First-principles data

HfSi2CGe2 (Cm) by DFT (r2SCAN) -> Hf-site bond distance averaged over the first neighbor shell 2.193 Å
HfGeSi (P2), 8 GPa by DFT (r2SCAN) (remark: doubtful: the result may have an error that comes from the set-up or the analysis) -> Hf-site bond distance averaged over the first neighbor shell 2.840 Å